Task: estimate the HSE06//r2SCAN+rVV10 result for the reaction HF(g) → HF(surface, split or whole) on initially bare diamond(100), with symmetric dimers (2×1), after adsorbing 15.8 HF per nm² (1.01 nm^2 surface supercell) (remark: r2SCAN+rVV10 missed its lab check on metals; r2SCAN+rVV10's magnetism here may be an artefact).
Answer: mean reaction energy (from zero up to this coverage) -1.72 eV and mean reaction energy (from 11.9 per nm² up to this coverage) -0.32 eV

Task: estimate the HSE06 result for Zr on Sc's site next to Zr on Sc's site in cubic Sc2O3 (Ia-3) (in its lowest form at each charge) (remark: the pair may not be bound; not checked against measurements).
Answer: relaxation volume (charge +2, Fermi level at the valence band top) 4.1 Å³, relaxation volume (charge +2, Fermi level at the conduction band bottom) 6.8 Å³, slope of the formation energy with tensile biaxial strain in the (001) plane (charge +2, Fermi level at the valence band top, minimum over orientations) -56 meV/%, slope of the formation energy with tensile biaxial strain in the (001) plane (charge +2, Fermi level at the valence band top, maximum over orientations) -50 meV/%, slope of the formation energy with tensile strain under uniaxial stress along [110] (charge +2, Fermi level at the valence band top, minimum over orientations) -22 meV/% and slope of the formation energy with tensile strain under uniaxial stress along [110] (charge +2, Fermi level at the valence band top, maximum over orientations) -18 meV/%